Computed values

Within LAK on r2SCAN geometries, a Zn atom (bonded to 4 O at 1.91 to 2.03 Å) in a-InGaZnO4 obtained at a quenching rate of 3 K ps⁻¹ (quenched, defect-free, sample ID 4) (remark: such values missed their lab check; a learned potential made the glass) is found to have a ⁶⁷Zn quadrupolar coupling constant C_Q of -23.2 MHz.